HSE06 on r²SCAN geometries gives an O atom (bonded to 2 In and 1 Ga at 1.85 to 2.13 Å) in InGaZnO₄ (amorphous, quench rate = 3 K/ps) (defect-free, melt-quenched sample 2) (remark: such values missed their lab check; a learned potential made the glass) a ¹⁷O quadrupolar coupling constant C_Q of 6.22 MHz.